Relaxed structures from a DFT study of these cases:
- a regular Ge-Ge bond with added 2 F near the interface of GeO2 on Ge(001)
- a regular Ge-Ge bond near the interface of GeO2 on Ge(001)

They can include metastable forms and reference structures, such as a clean host or a free molecule. Learned potentials proposed many of the starting structures, and made any amorphous part.

A periodic cell (F2Ge124H6O63, charge +1, net moment 1 μB), relaxed in r2SCAN:
195
Lattice="11.3532 0 0 0 11.3532 0 0.4811 -0.3806 28.5721" pbc="T T T"
H 4.33 9.266 0.038
O 4.982 4.803 0.097
O 5.799 0.492 0.555
O 3.143 2.787 0.823
O 8.573 8.205 0.769
H 11.135 5.394 0.998
Ge 2.024 7.401 1.248
Ge 7.201 1.327 1.269
Ge 9.76 9.442 1.293
Ge 1.95 1.612 1.441
Ge 4.264 3.994 1.495
Ge 10.159 4.328 1.492
Ge 3.845 9.139 1.463
Ge 7.431 7.082 1.603
Ge 0.185 8.35 2.636
Ge 8.59 11.157 2.631
Ge 0.148 2.72 2.734
Ge 2.921 5.604 2.729
Ge 3.035 11.137 2.699
Ge 5.901 2.74 2.803
Ge 5.718 8.32 2.827
Ge 8.713 5.559 2.986
Ge 4.472 1.216 4.133
Ge 10.049 1.229 4.069
Ge 1.501 9.836 4.13
Ge 7.164 9.823 4.138
Ge 1.524 4.163 4.165
Ge 10.189 7.002 4.23
Ge 7.238 4.13 4.284
Ge 4.38 6.874 4.25
Ge 2.993 2.684 5.51
Ge 8.648 8.412 5.543
Ge 8.681 2.65 5.587
Ge 2.937 8.38 5.567
Ge 5.829 11.211 5.642
Ge 11.442 11.216 5.573
Ge 0.169 5.544 5.665
Ge 5.788 5.503 5.691
Ge 1.544 1.293 6.95
Ge 7.253 1.268 7.037
Ge 4.364 4.059 7.037
Ge 10.075 4.098 7.011
Ge 7.244 6.984 6.991
Ge 4.373 9.782 6.998
Ge 10.032 9.805 7.008
Ge 1.575 6.961 7.05
Ge 0.149 2.69 8.431
Ge 5.804 2.668 8.449
Ge 8.636 5.535 8.404
Ge 5.808 8.374 8.431
Ge 11.457 8.373 8.422
Ge 2.95 11.222 8.392
Ge 2.972 5.511 8.464
Ge 8.644 11.202 8.473
Ge 4.359 1.262 9.848
Ge 7.216 4.128 9.821
Ge 10.04 6.944 9.837
Ge 1.542 9.793 9.801
Ge 10.083 1.27 9.852
Ge 1.544 4.096 9.885
Ge 4.408 6.938 9.851
Ge 7.2 9.796 9.881
Ge 8.644 2.718 11.226
Ge 2.963 8.381 11.223
Ge 5.746 -0.148 11.296
Ge 2.972 2.673 11.322
Ge 5.798 5.501 11.285
Ge 11.458 5.536 11.27
Ge 8.617 8.346 11.285
Ge 11.515 11.193 11.259
Ge 7.166 1.355 12.618
Ge 1.56 6.964 12.634
Ge 10.093 9.767 12.645
Ge 1.572 1.202 12.728
Ge 4.384 4.112 12.744
Ge 10.049 4.102 12.676
Ge 7.185 6.924 12.704
Ge 4.309 9.784 12.715
Ge 8.611 -0.109 13.909
Ge 11.497 2.664 14.062
Ge 8.615 5.503 14.113
Ge 2.925 5.563 14.113
Ge 5.692 8.318 14.101
Ge 11.528 8.353 14.098
Ge 5.798 2.697 14.196
Ge 2.938 11.15 14.27
Ge 7.178 9.852 15.254
Ge 9.963 1.264 15.36
Ge 10.186 6.841 15.437
Ge 1.579 4.056 15.48
Ge 4.428 1.213 15.643
Ge 7.177 4.187 15.616
Ge 4.243 6.988 15.632
Ge 1.518 9.64 15.725
Ge 8.622 8.361 16.457
F 1.455 1.198 16.652
Ge 11.465 0.021 16.784
Ge 8.85 2.878 16.8
Ge 5.965 -0.225 16.89
Ge 11.318 5.208 16.877
Ge 3.219 2.934 16.95
Ge 5.548 5.449 17.002
F 7.399 7.237 17.112
O 10.013 4.099 17.287
Ge 2.951 8.342 17.324
O 4.53 4.052 17.353
H 6.905 0.623 17.743
O 9.101 9.229 17.918
H 0.527 5.631 18.21
O 10.929 0.293 18.43
O 8.437 2.146 18.357
Ge 4.649 9.77 18.42
O 2.507 2.627 18.534
O 5.628 6.182 18.623
O 2.148 7.324 18.599
O 3.96 -0.189 19.267
O 10.729 7.412 19.373
Ge 9.35 8.5 19.499
O 1.168 9.664 19.531
O 7.074 4.125 19.673
O 5.546 8.843 19.652
Ge 6.299 7.279 19.82
Ge 1.006 7.937 19.799
Ge 8.449 3.037 19.864
Ge 11.233 10.793 19.921
O 8.017 7.546 20.041
O 9.999 3.798 20.07
Ge 2.833 3.134 20.167
O 4.123 4.301 20.226
O 9.838 9.869 20.484
O 1.431 3.981 20.753
Ge 5.751 4.532 20.774
Ge 4.083 0.308 20.936
O 0.457 0.606 21.044
O 3.104 1.724 21.155
O 8.186 1.949 21.201
O 5.945 6.236 21.222
O 5.752 0.688 21.309
Ge 11.159 3.884 21.371
O 1.271 7.595 21.488
O 3.548 10.315 21.896
Ge 6.688 1.929 22.111
O 10.866 5.412 22.128
O 5.994 3.532 22.188
O 5.7 8.486 22.519
O 10.846 2.681 22.586
Ge 11.423 1.04 22.692
Ge 0.423 6.735 22.781
O 10.221 -0.068 23.244
Ge 4.447 9.545 23.178
O 7.731 6.424 23.609
Ge 6.123 7.156 23.62
O 10.449 7.58 23.599
O 1.458 0.978 23.748
O 3.516 2.92 23.711
O 7.052 1.545 23.757
O 4.658 6.151 23.858
O 1.7 6.279 23.89
H 3.989 3.662 24.109
O 3.239 8.653 24.071
O 5.055 10.856 24.165
Ge 3.206 6.959 24.504
O 7.965 10.359 24.547
Ge 6.61 0.109 24.634
Ge 2.194 2.287 24.646
Ge 9.235 6.716 24.559
Ge 9.566 -0.294 24.858
O 1.018 3.556 24.873
O 10.052 5.243 25.064
O 6.028 8.181 25.072
O 10.417 9.741 25.605
H 9.541 0.979 25.679
Ge 11.245 4.317 25.949
O 8.705 7.567 26.006
O 2.843 1.597 26.118
O 3.119 6.708 26.242
O 6.472 0.65 26.295
O 1.667 10.261 26.398
Ge 7.05 7.957 26.45
O 10.386 3.008 26.76
O 0.497 7.748 26.895
Ge 11.542 9.46 26.876
Ge 2.664 0.16 27.07
O 0.856 5.115 27.189
O 6.338 6.561 27.225
Ge 1.762 6.623 27.375
O 6.865 9.388 27.444
O 4.193 10.74 27.432
Ge 5.936 10.89 27.515
O 8.087 4.312 27.614
Ge 9.342 3.203 28.165
Ge 6.92 5.385 28.383
O 10.851 9.904 28.432
O 1.776 0.579 28.522
O 8.606 1.622 28.488

A periodic cell (F2Ge124H6O63), relaxed in r2SCAN:
195
Lattice="11.3532 0 0 0 11.3532 0 0.4811 -0.3806 28.5721" pbc="T T T"
H 4.373 9.286 0.035
O 4.99 4.864 0.078
O 5.81 0.565 0.546
O 8.574 8.233 0.748
O 3.154 2.835 0.794
H 11.149 5.454 0.998
Ge 7.206 1.371 1.313
Ge 2.037 7.443 1.259
Ge 9.768 9.477 1.25
Ge 1.975 1.658 1.442
Ge 4.273 4.042 1.479
Ge 10.189 4.386 1.519
Ge 3.87 9.182 1.458
Ge 7.447 7.125 1.631
Ge 0.194 8.411 2.618
Ge 8.613 11.19 2.616
Ge 0.179 2.767 2.738
Ge 2.942 5.644 2.725
Ge 3.063 11.189 2.693
Ge 5.904 2.802 2.806
Ge 5.734 8.368 2.835
Ge 8.738 5.615 3.005
Ge 4.489 1.27 4.144
Ge 10.067 1.275 4.061
Ge 1.521 9.892 4.119
Ge 7.191 9.87 4.145
Ge 1.549 4.212 4.175
Ge 10.213 7.067 4.238
Ge 7.253 4.184 4.288
Ge 4.393 6.92 4.252
Ge 3.015 2.737 5.513
Ge 8.673 8.47 5.547
Ge 8.699 2.703 5.572
Ge 2.953 8.434 5.553
Ge 0.112 11.272 5.559
Ge 5.858 11.27 5.636
Ge 0.193 5.601 5.659
Ge 5.807 5.559 5.687
Ge 1.561 1.351 6.949
Ge 7.28 1.328 7.037
Ge 4.388 4.117 7.04
Ge 10.088 4.157 7.003
Ge 1.597 7.022 7.048
Ge 7.26 7.041 6.989
Ge 4.392 9.839 6.987
Ge 10.065 9.864 7.009
Ge 2.969 -0.077 8.374
Ge 5.833 2.729 8.44
Ge 0.169 2.758 8.415
Ge 8.655 5.596 8.391
Ge 5.827 8.437 8.415
Ge 11.484 8.427 8.42
Ge 8.68 -0.084 8.457
Ge 2.997 5.578 8.451
Ge 4.376 1.321 9.827
Ge 10.122 1.333 9.849
Ge 7.248 4.186 9.82
Ge 4.431 7.001 9.849
Ge 10.055 7.005 9.835
Ge 1.573 9.848 9.806
Ge 1.556 4.179 9.871
Ge 7.234 9.857 9.853
Ge 5.794 -0.077 11.245
Ge 8.694 2.788 11.211
Ge 2.996 8.444 11.232
Ge 11.539 -0.109 11.252
Ge 2.978 2.738 11.271
Ge 5.826 5.568 11.266
Ge 11.469 5.609 11.268
Ge 8.642 8.424 11.267
Ge 7.22 1.402 12.576
Ge 1.577 1.299 12.702
Ge 4.378 4.176 12.692
Ge 10.092 4.154 12.696
Ge 7.212 7 12.686
Ge 1.548 7.068 12.653
Ge 4.395 9.851 12.69
Ge 10.078 9.866 12.66
Ge 8.664 0.026 13.953
Ge 11.459 2.647 14.1
Ge 5.842 2.761 14.077
Ge 2.903 5.603 14.058
Ge 8.642 5.582 14.076
Ge 5.759 8.397 14.111
Ge 11.505 8.482 14.139
Ge 3.032 -0.076 14.176
Ge 7.279 9.901 15.293
Ge 1.582 4.077 15.449
Ge 7.211 4.199 15.521
Ge 10.174 6.897 15.461
Ge 4.222 7.04 15.546
Ge 10.174 1.106 15.554
Ge 4.553 1.275 15.574
Ge 1.695 9.795 15.668
Ge 8.942 8.664 16.535
Ge 8.914 2.901 16.683
Ge 3.356 3.017 16.82
Ge 11.329 5.249 16.844
Ge 5.574 5.482 16.833
Ge 5.99 -0.212 16.904
F 10.32 9.705 16.997
F 1.288 11.109 16.993
O 9.981 4.188 17.28
Ge 2.946 8.377 17.276
O 4.429 4.277 17.477
H 6.876 0.637 17.814
Ge 11.598 1.379 17.804
O 8.221 8.502 18.128
H 0.552 5.646 18.177
O 6.196 6.479 18.154
O 8.45 2.212 18.275
O 2.724 2.299 18.331
Ge 4.662 9.732 18.402
O 2.019 7.413 18.511
O 10.957 0.684 19.309
O 3.848 11.046 19.257
O 10.584 7.343 19.383
O 6.731 3.98 19.521
Ge 9.095 8.251 19.623
Ge 6.266 7.223 19.737
O 5.498 8.792 19.66
O 0.916 9.641 19.7
Ge 8.223 3.057 19.78
Ge 0.871 7.903 19.754
Ge 2.606 2.91 19.972
O 1.076 3.746 20.065
O 9.591 4.063 20.199
O 3.825 4.088 20.299
Ge 10.98 10.642 20.344
O 9.447 9.787 20.355
O 7.869 7.343 20.463
Ge 5.481 4.43 20.684
Ge 3.862 0.23 20.908
O 5.476 6.158 20.892
O 2.641 1.491 21
O 7.958 1.918 21.08
Ge 11.035 3.754 21.132
O 5.453 0.849 21.259
O 1.248 7.335 21.368
O 10.89 2.251 21.94
O 3.49 10.206 21.895
O 11.32 10.877 22.024
Ge 6.514 1.971 22.069
O 5.903 3.611 22.167
O 11.146 5.021 22.297
O 5.698 8.391 22.548
Ge 0.475 6.549 22.737
Ge 11.328 0.96 23
Ge 4.445 9.486 23.159
O 10.448 7.398 23.458
O 1.561 0.981 23.719
O 6.918 1.577 23.695
O 3.514 2.934 23.716
O 7.713 6.379 23.687
Ge 6.141 7.167 23.752
O 1.745 6.241 23.904
O 4.708 6.13 23.967
H 4.037 3.645 24.106
O 3.265 8.621 24.112
O 5.079 10.822 24.088
O 10.108 0.976 24.226
Ge 3.224 6.932 24.549
Ge 6.603 0.124 24.592
Ge 9.26 6.682 24.559
O 8.023 10.453 24.556
Ge 2.214 2.282 24.672
O 0.929 3.464 24.819
O 10.029 5.224 25.148
O 6.089 8.26 25.136
Ge 9.476 -0.215 25.337
O 10.61 9.809 25.446
O 8.795 7.674 25.947
Ge 11.252 4.273 25.964
O 2.854 1.601 26.15
O 6.435 0.687 26.247
O 3.147 6.69 26.281
Ge 7.153 8.026 26.487
O 1.773 10.177 26.466
H 9.171 0.434 26.662
O 10.403 2.992 26.814
O 0.508 7.696 26.832
Ge 11.594 9.414 26.821
Ge 2.696 0.151 27.098
O 0.926 5.062 27.157
O 6.448 6.616 27.228
Ge 1.775 6.599 27.396
O 4.24 10.753 27.436
O 6.982 9.479 27.452
Ge 5.976 10.941 27.514
O 8.114 4.347 27.64
Ge 9.365 3.245 28.212
O 10.809 9.878 28.327
Ge 6.952 5.423 28.414
O 1.798 0.582 28.536
O 8.616 1.675 28.538

A periodic cell (F2Ge124H6O63, charge +1, net moment 1 μB), relaxed in r2SCAN:
195
Lattice="11.3532 0 0 0 11.3532 0 0.4811 -0.3806 28.5721" pbc="T T T"
H 4.367 9.251 0.015
O 5.013 4.808 0.065
O 5.77 0.588 0.546
O 8.582 8.214 0.742
O 3.16 2.812 0.777
H 11.155 5.422 0.97
Ge 9.765 9.466 1.245
Ge 7.192 1.359 1.302
Ge 2.028 7.426 1.258
Ge 1.976 1.638 1.414
Ge 3.873 9.153 1.44
Ge 4.279 4.013 1.467
Ge 10.196 4.362 1.508
Ge 7.461 7.102 1.623
Ge 0.202 8.403 2.611
Ge 8.613 11.177 2.601
Ge 0.195 2.747 2.721
Ge 2.954 5.625 2.704
Ge 3.078 11.17 2.658
Ge 5.913 2.789 2.804
Ge 5.748 8.349 2.814
Ge 8.76 5.599 2.994
Ge 10.089 1.251 4.039
Ge 4.506 1.242 4.12
Ge 7.209 9.845 4.128
Ge 1.549 9.872 4.096
Ge 1.573 4.187 4.154
Ge 4.417 6.894 4.226
Ge 10.238 7.047 4.224
Ge 7.28 4.164 4.272
Ge 3.044 2.713 5.487
Ge 8.732 2.683 5.548
Ge 2.99 8.414 5.524
Ge 8.703 8.449 5.526
Ge 0.147 11.247 5.533
Ge 0.228 5.582 5.636
Ge 5.883 11.247 5.612
Ge 5.836 5.54 5.662
Ge 1.608 1.314 6.92
Ge 7.317 1.303 7.005
Ge 4.426 4.09 7.008
Ge 10.133 4.129 6.976
Ge 1.644 6.998 7.016
Ge 7.3 7.012 6.961
Ge 4.436 9.808 6.966
Ge 10.109 9.837 6.981
Ge 3.026 -0.102 8.353
Ge 8.73 -0.103 8.418
Ge 0.217 2.716 8.373
Ge 5.878 2.706 8.405
Ge 3.046 5.554 8.417
Ge 8.696 5.564 8.358
Ge 0.187 8.405 8.384
Ge 5.886 8.413 8.391
Ge 4.451 1.292 9.807
Ge 10.165 1.309 9.818
Ge 1.619 4.117 9.812
Ge 7.296 4.152 9.791
Ge 4.489 6.974 9.808
Ge 10.11 6.974 9.782
Ge 1.627 9.825 9.774
Ge 7.307 9.837 9.821
Ge 0.243 -0.12 11.216
Ge 5.885 -0.101 11.226
Ge 3.051 2.707 11.246
Ge 8.734 2.747 11.194
Ge 5.89 5.543 11.227
Ge 11.513 5.531 11.17
Ge 3.068 8.427 11.181
Ge 8.734 8.414 11.228
Ge 1.613 6.959 12.491
Ge 7.311 1.359 12.617
Ge 7.299 6.988 12.612
Ge 4.473 9.843 12.644
Ge 10.206 9.82 12.649
Ge 1.661 1.242 12.672
Ge 4.484 4.123 12.664
Ge 10.131 4.127 12.656
Ge 2.985 5.583 13.941
Ge 8.728 -0.1 13.995
Ge 0.25 2.684 14.035
Ge 8.703 5.595 14.032
Ge 5.823 8.343 14.027
Ge 0.329 8.372 14.014
Ge 5.912 2.722 14.121
Ge 3.092 -0.133 14.164
Ge 7.247 9.855 15.328
Ge 9.978 1.467 15.438
Ge 1.654 4.133 15.379
Ge 10.293 6.903 15.379
Ge 4.101 7.181 15.427
Ge 2.142 9.287 15.425
Ge 7.184 4.339 15.504
Ge 4.555 1.258 15.599
Ge 8.923 8.555 16.492
Ge 3.305 3.019 16.795
Ge 8.85 3.151 16.809
Ge 11.427 5.292 16.805
Ge 5.437 5.587 16.77
Ge 5.952 11.102 16.939
F 1.28 -0.129 17.149
F 10.345 9.88 17.066
Ge 10.963 0.3 17.403
O 10.173 4.17 17.372
O 4.403 4.29 17.412
Ge 2.829 8.177 17.529
H 6.891 0.557 17.84
H 0.719 5.818 18.062
O 6.064 6.579 18.09
O 8.368 8.317 18.111
O 2.414 2.422 18.203
O 8.418 2.326 18.316
Ge 4.6 9.683 18.416
O 2.087 7.311 18.953
O 10.691 0.483 19.117
O 3.819 11.056 19.212
O 6.668 4.064 19.527
O 10.576 7.17 19.639
Ge 6.145 7.202 19.731
Ge 9.064 8.059 19.705
O 5.537 8.84 19.679
O 0.747 9.567 19.716
Ge 2.432 2.883 19.889
Ge 8.135 3.132 19.851
Ge 0.823 7.846 20.026
O 0.996 3.85 20.111
O 3.771 3.931 20.187
O 9.478 4.159 20.285
Ge 10.802 10.562 20.345
O 7.761 7.184 20.441
O 9.307 9.645 20.383
Ge 5.352 4.424 20.653
O 5.244 6.156 20.806
Ge 3.749 0.235 20.869
O 2.458 1.432 20.879
O 7.829 1.941 21.084
O 5.302 0.926 21.243
Ge 10.954 3.821 21.165
O 1.19 7.47 21.678
O 10.795 2.247 21.842
O 3.437 10.177 21.836
O 11.145 10.913 21.985
Ge 6.38 2.004 22.081
O 5.808 3.662 22.157
O 11.103 5.032 22.383
O 5.644 8.347 22.57
Ge 0.405 6.538 22.933
Ge 11.224 1.002 22.964
Ge 4.379 9.463 23.122
O 1.477 0.982 23.632
O 10.362 7.395 23.585
O 6.802 1.592 23.695
O 3.445 2.905 23.653
O 7.641 6.36 23.775
Ge 6.079 7.167 23.823
H 3.969 3.613 24.047
O 4.648 6.13 24.035
O 5.016 10.809 24.034
O 1.672 6.202 24.093
O 3.193 8.61 24.081
O 10.034 1.007 24.214
O 7.966 10.472 24.526
Ge 6.527 0.116 24.574
Ge 2.155 2.248 24.622
Ge 3.177 6.949 24.62
Ge 9.179 6.654 24.663
O 0.87 3.425 24.799
O 9.986 5.196 25.2
O 6.037 8.286 25.183
Ge 9.411 -0.199 25.325
O 10.549 9.828 25.445
Ge 11.242 4.252 25.977
O 8.735 7.665 26.035
O 2.818 1.544 26.076
O 6.359 0.668 26.23
O 3.139 6.795 26.362
Ge 7.089 8.03 26.545
O 1.728 10.148 26.455
H 9.1 0.454 26.645
O 10.416 2.962 26.835
Ge 11.538 9.409 26.813
O 11.793 7.685 26.854
Ge 2.651 0.128 27.073
O 0.948 5.049 27.135
O 6.387 6.611 27.268
Ge 1.732 6.612 27.418
O 6.946 9.492 27.492
O 4.19 10.741 27.456
Ge 5.924 10.945 27.524
O 8.132 4.357 27.622
Ge 9.355 3.228 28.211
O 10.781 9.889 28.327
Ge 6.952 5.401 28.413
O 1.765 0.6 28.506
O 8.586 1.666 28.52

A periodic cell (F2Ge124H6O63, charge +2), relaxed in HSE06:
195
Lattice="11.3532 0 0 0 11.3532 0 0.4811 -0.3806 28.5721" pbc="T T T"
O 8.15 2.038 -0.003
H 4.359 9.283 0.048
O 4.995 4.864 0.11
O 5.816 0.544 0.546
O 3.157 2.825 0.828
O 8.582 8.233 0.78
H 11.174 5.439 1.017
Ge 7.201 1.348 1.315
Ge 2.032 7.428 1.265
Ge 9.771 9.475 1.264
Ge 1.975 1.649 1.446
Ge 4.276 4.031 1.49
Ge 10.199 4.374 1.52
Ge 3.865 9.165 1.474
Ge 7.454 7.114 1.626
Ge 0.197 8.4 2.624
Ge 8.614 11.178 2.628
Ge 0.182 2.753 2.742
Ge 2.943 5.634 2.729
Ge 3.062 11.177 2.695
Ge 5.907 2.784 2.808
Ge 5.74 8.35 2.837
Ge 8.744 5.601 3.002
Ge 4.495 1.252 4.142
Ge 10.078 1.258 4.063
Ge 1.529 9.874 4.12
Ge 7.195 9.851 4.147
Ge 1.556 4.196 4.174
Ge 10.221 7.051 4.236
Ge 7.264 4.165 4.283
Ge 4.401 6.903 4.252
Ge 3.026 2.722 5.505
Ge 2.966 8.419 5.548
Ge 8.682 8.452 5.542
Ge 8.713 2.687 5.566
Ge 0.126 11.254 5.559
Ge 5.866 11.253 5.632
Ge 5.819 5.54 5.679
Ge 0.204 5.586 5.654
Ge 1.583 1.332 6.941
Ge 7.295 1.311 7.026
Ge 4.402 4.096 7.03
Ge 10.106 4.137 6.996
Ge 1.613 7.003 7.04
Ge 7.275 7.017 6.98
Ge 4.408 9.818 6.982
Ge 10.079 9.843 7.001
Ge 2.995 -0.092 8.368
Ge 8.7 -0.099 8.442
Ge 0.19 2.735 8.402
Ge 5.852 2.71 8.427
Ge 3.017 5.558 8.439
Ge 8.67 5.571 8.38
Ge 0.147 8.408 8.406
Ge 5.847 8.416 8.405
Ge 4.413 1.3 9.824
Ge 10.137 1.319 9.837
Ge 7.265 4.162 9.81
Ge 4.452 6.979 9.833
Ge 10.072 6.98 9.818
Ge 1.588 9.834 9.783
Ge 7.263 9.838 9.834
Ge 1.585 4.146 9.855
Ge 0.204 -0.125 11.231
Ge 5.84 -0.101 11.238
Ge 8.71 2.764 11.208
Ge 5.85 5.545 11.249
Ge 11.49 5.575 11.236
Ge 3.012 8.433 11.196
Ge 8.665 8.404 11.249
Ge 3.014 2.717 11.264
Ge 7.265 1.374 12.599
Ge 1.582 7.02 12.593
Ge 4.429 9.821 12.647
Ge 10.137 9.816 12.642
Ge 1.624 1.243 12.679
Ge 4.429 4.143 12.684
Ge 10.105 4.142 12.683
Ge 7.24 6.981 12.662
Ge 8.667 -0.104 13.96
Ge 2.943 5.594 14.005
Ge 3.106 -0.096 14.147
Ge 5.87 2.724 14.1
Ge 11.586 2.694 14.053
Ge 8.678 5.599 14.074
Ge 5.752 8.348 14.072
Ge 11.551 8.411 14.102
Ge 7.203 9.866 15.312
Ge 9.91 1.471 15.378
Ge 1.627 4.128 15.434
Ge 7.165 4.287 15.492
Ge 10.227 6.886 15.5
Ge 4.195 7.044 15.524
Ge 1.841 9.632 15.524
Ge 4.547 1.277 15.604
Ge 8.81 8.556 16.54
Ge 3.306 3.009 16.823
Ge 8.789 3.087 16.8
Ge 5.512 5.49 16.828
Ge 5.965 -0.213 16.935
Ge 11.38 5.233 16.882
F 1.143 11.114 16.884
F 10.254 9.904 17.034
O 10.12 4.089 17.331
Ge 2.958 8.355 17.313
Ge 10.83 0.313 17.388
O 4.424 4.244 17.457
H 6.906 0.605 17.82
O 6.226 6.508 18.078
O 2.47 2.352 18.226
H 0.648 5.607 18.198
O 8.26 8.571 18.175
O 8.403 2.244 18.305
Ge 4.659 9.732 18.437
O 1.984 7.392 18.486
O 10.766 0.448 19.105
O 10.552 7.281 19.331
O 3.838 11.038 19.26
O 6.68 3.991 19.518
O 5.516 8.765 19.635
O 0.831 9.568 19.634
Ge 6.205 7.166 19.707
Ge 0.833 7.831 19.748
Ge 9.067 8.146 19.68
Ge 8.145 3.066 19.841
Ge 2.465 2.852 19.902
O 1.012 3.789 20.081
O 3.784 3.917 20.207
O 9.506 4.075 20.231
O 7.813 7.215 20.419
Ge 10.928 10.545 20.357
O 9.435 9.642 20.476
Ge 5.379 4.383 20.647
O 5.297 6.117 20.754
Ge 3.784 0.225 20.917
O 2.502 1.42 20.902
O 7.853 1.901 21.089
Ge 10.971 3.76 21.132
O 5.329 0.932 21.258
O 1.174 7.297 21.358
O 10.834 2.201 21.828
O 3.487 10.171 21.872
O 11.373 10.916 21.956
Ge 6.42 1.989 22.101
O 5.857 3.645 22.143
O 11.106 4.993 22.319
O 5.666 8.328 22.547
Ge 0.438 6.518 22.762
Ge 11.327 0.991 22.96
Ge 4.436 9.45 23.146
O 10.412 7.368 23.458
O 1.558 1.056 23.651
O 6.835 1.595 23.712
O 7.688 6.362 23.698
O 3.511 2.976 23.75
Ge 6.118 7.14 23.781
O 1.737 6.236 23.881
O 4.685 6.115 23.994
O 5.089 10.795 24.029
O 3.258 8.599 24.102
O 10.111 0.951 24.17
H 4.035 3.671 24.16
O 8.013 10.49 24.526
Ge 6.576 0.121 24.593
Ge 9.229 6.661 24.571
Ge 3.203 6.919 24.558
Ge 2.206 2.304 24.677
O 0.917 3.468 24.848
O 6.079 8.249 25.137
O 10.024 5.222 25.156
Ge 9.463 -0.199 25.314
O 10.572 9.817 25.482
O 8.763 7.66 25.941
Ge 11.233 4.271 25.985
O 2.834 1.579 26.127
O 6.397 0.65 26.246
O 3.105 6.684 26.282
Ge 7.131 8.012 26.494
O 1.736 10.205 26.462
H 9.154 0.497 26.613
O 10.391 2.989 26.826
Ge 11.575 9.43 26.841
O 0.505 7.72 26.875
Ge 2.681 0.152 27.1
O 0.888 5.078 27.173
O 6.447 6.597 27.229
Ge 1.751 6.599 27.408
O 6.945 9.459 27.45
O 4.217 10.752 27.454
Ge 5.95 10.921 27.525
O 8.108 4.322 27.673
Ge 9.361 3.224 28.224
Ge 6.95 5.411 28.412
O 10.818 9.883 28.358
O 1.8 0.596 28.538
